compound	symmetry	system	functional	remark	ΔE$_f$ [eV]
Cs2K2HgAs2	R-3m	neutral Cs vacancy, 28-atom cell, from the pure elements	GGA-PBEsol	-	1.54
SnMoTe$_4$	P-6m2	neutral interstitial hydrogen (H$_{i}$), 24-atom cell, from the pure elements	r2SCAN+rVV10	-	0.69
ZrNiGe$_2$	P4/nmm	neutral zirconium monovacancy (VZr), 32-atom cell, from the pure elements	GGA-PBEsol	-	3.84
Hf$_2$Cu$_2$Ga	P4/mbm	neutral native copper interstitial (Cu$_{i}$), 30-atom cell, from the pure elements	BEEF-vdW	doubtful: it includes the strain energy of another functional's geometry	0.83
Pb$_7$S$_3$Se$_4$	C2/m	neutral selenium-on-sulfur antisite defect (SeS) (site 2 of 2), 28-atom cell, from the pure elements	PET-OMat-S (machine-learned potential)	-	-0.04
La2Ir4SbAs3	P-4m2	neutral Sb-on-As antisite (5-fold site), 30-atom cell, from the pure elements	r2SCAN meta-GGA	-	0.31
ordered W$_{0.5}$Mo$_{0.5}$GeSi	P4/mmm	neutral molybdenum monovacancy (VMo), 24-atom cell, from the pure elements	r2SCAN+SOC	-	3.02
KGdPdO3	C2/m	neutral Pd interstitial, 36-atom cell, from the pure elements	HSE06 hybrid DFT	doubtful: it includes the strain energy of another functional's geometry	2.82